Computed values

We ran AMSET without the carriers' screening of phonons (r²SCAN's bands fitted to HSE06's, with spin-orbit coupling) on GaAlAsP [R3m] and found that its ratio of POP to total scattering rate for holes in the pristine crystal at T = 600 K is 86 %, its AMSET peak σS² along the most favorable axis divided by σS² along the least favorable axis at equal p-type doping and 600 K is 1.2, its peak thermoelectric power factor (PF) for holes along the most favorable axis calculated with AMSET at 600 K is 33.4 μW/(cm K²), its hole conductivity σ$_p$ from AMSET (10¹⁹ holes/cm³, 600 K) is 67 S/cm and its hole drift mobility μ computed using AMSET at a carrier density of 10¹⁹ cm⁻³ and 600 K is 42 cm²/(V s).
When ordered CdTe$_{0.5}$Se$_{0.25}$S$_{0.25}$ [I-42m] is calculated with AMSET without the carriers' screening of phonons (r²SCAN's bands fitted to HSE06's, with spin-orbit coupling), the ratio of POP to total scattering rate for holes in the pristine crystal at T = 600 K is 95 %, the AMSET peak σS² along the most favorable axis divided by σS² along the least favorable axis at equal p-type doping and 600 K is 1.4, the peak thermoelectric power factor (PF) for holes along the most favorable axis calculated with AMSET at 600 K is 8.5 μW/(cm K²), the hole conductivity σ$_p$ from AMSET (10¹⁹ holes/cm³, 600 K) is 26 S/cm and the hole drift mobility μ computed using AMSET at a carrier density of 10¹⁹ cm⁻³ and 600 K is 17 cm²/(V s).
We ran AMSET without the carriers' screening of phonons (r²SCAN's bands fitted to HSE06's, with spin-orbit coupling) on barium zincate [P3$_1$21] and found that its ratio of POP to total scattering rate for holes in the pristine crystal at T = 600 K is 96 %, its AMSET peak σS² along the most favorable axis divided by σS² along the least favorable axis at equal p-type doping and 600 K is 1.0, its peak thermoelectric power factor (PF) for holes along the most favorable axis calculated with AMSET at 600 K is 2.3 μW/(cm K²), its hole conductivity σ$_p$ from AMSET (10¹⁹ holes/cm³, 600 K) is 1 S/cm and its hole drift mobility μ computed using AMSET at a carrier density of 10¹⁹ cm⁻³ and 600 K is 0.0 cm²/(V s).
We ran AMSET without the carriers' screening of phonons (r²SCAN's bands fitted to HSE06's, with spin-orbit coupling) on BeCdSn2P4 [I-4] and found that its ratio of POP to total scattering rate for holes in the pristine crystal at T = 600 K is 92 %, its AMSET peak σS² along the most favorable axis divided by σS² along the least favorable axis at equal p-type doping and 600 K is 1.1, its peak thermoelectric power factor (PF) for holes along the most favorable axis calculated with AMSET at 600 K is 38.8 μW/(cm K²), its hole conductivity σ$_p$ from AMSET (10¹⁹ holes/cm³, 600 K) is 92 S/cm and its hole drift mobility μ computed using AMSET at a carrier density of 10¹⁹ cm⁻³ and 600 K is 57 cm²/(V s).
When aluminum monoselenide [P6$_3$/mmc] is calculated with AMSET without the carriers' screening of phonons (r²SCAN's bands fitted to HSE06's, with spin-orbit coupling), the ratio of POP to total scattering rate for holes in the pristine crystal at T = 600 K is 79 %, the AMSET peak σS² along the most favorable axis divided by σS² along the least favorable axis at equal p-type doping and 600 K is 5.2, the peak thermoelectric power factor (PF) for holes along the most favorable axis calculated with AMSET at 600 K is 17.0 μW/(cm K²), the hole conductivity σ$_p$ from AMSET (10¹⁹ holes/cm³, 600 K) is 28 S/cm and the hole drift mobility μ computed using AMSET at a carrier density of 10¹⁹ cm⁻³ and 600 K is 17 cm²/(V s).
We ran AMSET without the carriers' screening of phonons (r²SCAN's bands fitted to HSE06's, with spin-orbit coupling) on wurtzite-derived Mg$_2$PN$_3$ and found that its ratio of POP to total scattering rate for holes in the pristine crystal at T = 600 K is 75 %, its AMSET peak σS² along the most favorable axis divided by σS² along the least favorable axis at equal p-type doping and 600 K is 2.0, its peak thermoelectric power factor (PF) for holes along the most favorable axis calculated with AMSET at 600 K is 7.6 μW/(cm K²), its hole conductivity σ$_p$ from AMSET (10¹⁹ holes/cm³, 600 K) is 8 S/cm and its hole drift mobility μ computed using AMSET at a carrier density of 10¹⁹ cm⁻³ and 600 K is 5 cm²/(V s).
We ran AMSET without the carriers' screening of phonons (r²SCAN's bands fitted to HSE06's, with spin-orbit coupling) on chalcopyrite silver gallium selenide [I-42d] and found that its ratio of POP to total scattering rate for holes in the pristine crystal at T = 600 K is 93 %, its AMSET peak σS² along the most favorable axis divided by σS² along the least favorable axis at equal p-type doping and 600 K is 1.1, its peak thermoelectric power factor (PF) for holes along the most favorable axis calculated with AMSET at 600 K is 9.5 μW/(cm K²), its hole conductivity σ$_p$ from AMSET (10¹⁹ holes/cm³, 600 K) is 20 S/cm and its hole drift mobility μ computed using AMSET at a carrier density of 10¹⁹ cm⁻³ and 600 K is 13 cm²/(V s).
We ran AMSET without the carriers' screening of phonons (r²SCAN's bands fitted to HSE06's, with spin-orbit coupling) on ordered CuAlSe$_{0.5}$S$_{1.5}$ [C2] and found that its ratio of POP to total scattering rate for holes in the pristine crystal at T = 600 K is 97 %, its AMSET peak σS² along the most favorable axis divided by σS² along the least favorable axis at equal p-type doping and 600 K is 1.2, its peak thermoelectric power factor (PF) for holes along the most favorable axis calculated with AMSET at 600 K is 14.8 μW/(cm K²), its hole conductivity σ$_p$ from AMSET (10¹⁹ holes/cm³, 600 K) is 12 S/cm and its hole drift mobility μ computed using AMSET at a carrier density of 10¹⁹ cm⁻³ and 600 K is 7 cm²/(V s).
When Ga$_2$SiTe [I-42d] is calculated with AMSET without the carriers' screening of phonons (r²SCAN's bands fitted to HSE06's, with spin-orbit coupling), the ratio of POP to total scattering rate for holes in the pristine crystal at T = 600 K is 89 %, the AMSET peak σS² along the most favorable axis divided by σS² along the least favorable axis at equal p-type doping and 600 K is 1.1, the peak thermoelectric power factor (PF) for holes along the most favorable axis calculated with AMSET at 600 K is 32.5 μW/(cm K²), the hole conductivity σ$_p$ from AMSET (10¹⁹ holes/cm³, 600 K) is 131 S/cm and the hole drift mobility μ computed using AMSET at a carrier density of 10¹⁹ cm⁻³ and 600 K is 82 cm²/(V s).
We ran AMSET without the carriers' screening of phonons (r²SCAN's bands fitted to HSE06's, with spin-orbit coupling) on BaCaSn [Pnma] and found that its ratio of POP to total scattering rate for holes in the pristine crystal at T = 600 K is 92 %, its AMSET peak σS² along the most favorable axis divided by σS² along the least favorable axis at equal p-type doping and 600 K is 8.3, its peak thermoelectric power factor (PF) for holes along the most favorable axis calculated with AMSET at 600 K is 11.1 μW/(cm K²), its hole conductivity σ$_p$ from AMSET (10¹⁹ holes/cm³, 600 K) is 12 S/cm and its hole drift mobility μ computed using AMSET at a carrier density of 10¹⁹ cm⁻³ and 600 K is 7 cm²/(V s).
We ran AMSET without the carriers' screening of phonons (r²SCAN's bands fitted to HSE06's, with spin-orbit coupling) on Lu2CdSe4 [Fd-3m] and found that its ratio of POP to total scattering rate for holes in the pristine crystal at T = 600 K is 98 %, its AMSET peak σS² along the most favorable axis divided by σS² along the least favorable axis at equal p-type doping and 600 K is 1.0, its peak thermoelectric power factor (PF) for holes along the most favorable axis calculated with AMSET at 600 K is 6.2 μW/(cm K²), its hole conductivity σ$_p$ from AMSET (10¹⁹ holes/cm³, 600 K) is 13 S/cm and its hole drift mobility μ computed using AMSET at a carrier density of 10¹⁹ cm⁻³ and 600 K is 8 cm²/(V s).
We ran AMSET without the carriers' screening of phonons (r²SCAN's bands fitted to HSE06's, with spin-orbit coupling) on CdInSbTe [R3m] and found that its ratio of POP to total scattering rate for holes in the pristine crystal at T = 600 K is 91 %, its AMSET peak σS² along the most favorable axis divided by σS² along the least favorable axis at equal p-type doping and 600 K is 1.5, its peak thermoelectric power factor (PF) for holes along the most favorable axis calculated with AMSET at 600 K is 18.2 μW/(cm K²), its hole conductivity σ$_p$ from AMSET (10¹⁹ holes/cm³, 600 K) is 103 S/cm and its hole drift mobility μ computed using AMSET at a carrier density of 10¹⁹ cm⁻³ and 600 K is 64 cm²/(V s).
When ordered CuAlTe$_{1.5}$S$_{0.5}$ [C2] is calculated with AMSET without the carriers' screening of phonons (r²SCAN's bands fitted to HSE06's, with spin-orbit coupling), the ratio of POP to total scattering rate for holes in the pristine crystal at T = 600 K is 95 %, the AMSET peak σS² along the most favorable axis divided by σS² along the least favorable axis at equal p-type doping and 600 K is 1.4, the peak thermoelectric power factor (PF) for holes along the most favorable axis calculated with AMSET at 600 K is 20.0 μW/(cm K²), the hole conductivity σ$_p$ from AMSET (10¹⁹ holes/cm³, 600 K) is 41 S/cm and the hole drift mobility μ computed using AMSET at a carrier density of 10¹⁹ cm⁻³ and 600 K is 25 cm²/(V s).
When pyrite-type CdS$_2$ [Pa-3] is calculated with AMSET without the carriers' screening of phonons (r²SCAN's bands fitted to HSE06's, with spin-orbit coupling), the ratio of POP to total scattering rate for holes in the pristine crystal at T = 600 K is 99 %, the AMSET peak σS² along the most favorable axis divided by σS² along the least favorable axis at equal p-type doping and 600 K is 1.0, the peak thermoelectric power factor (PF) for holes along the most favorable axis calculated with AMSET at 600 K is 15.2 μW/(cm K²), the hole conductivity σ$_p$ from AMSET (10¹⁹ holes/cm³, 600 K) is 20 S/cm and the hole drift mobility μ computed using AMSET at a carrier density of 10¹⁹ cm⁻³ and 600 K is 13 cm²/(V s).
When In4S3 [Pnnm] is calculated with AMSET without the carriers' screening of phonons (r²SCAN's bands fitted to HSE06's, with spin-orbit coupling), the ratio of POP to total scattering rate for holes in the pristine crystal at T = 600 K is 93 %, the AMSET peak σS² along the most favorable axis divided by σS² along the least favorable axis at equal p-type doping and 600 K is 3.3, the peak thermoelectric power factor (PF) for holes along the most favorable axis calculated with AMSET at 600 K is 8.3 μW/(cm K²), the hole conductivity σ$_p$ from AMSET (10¹⁹ holes/cm³, 600 K) is 31 S/cm and the hole drift mobility μ computed using AMSET at a carrier density of 10¹⁹ cm⁻³ and 600 K is 19 cm²/(V s).
When CuMg$_2$InS$_4$ [I-42m] is calculated with AMSET without the carriers' screening of phonons (r²SCAN's bands fitted to HSE06's, with spin-orbit coupling), the ratio of POP to total scattering rate for holes in the pristine crystal at T = 600 K is 88 %, the AMSET peak σS² along the most favorable axis divided by σS² along the least favorable axis at equal p-type doping and 600 K is 1.9, the peak thermoelectric power factor (PF) for holes along the most favorable axis calculated with AMSET at 600 K is 10.6 μW/(cm K²), the hole conductivity σ$_p$ from AMSET (10¹⁹ holes/cm³, 600 K) is 4 S/cm and the hole drift mobility μ computed using AMSET at a carrier density of 10¹⁹ cm⁻³ and 600 K is 3 cm²/(V s).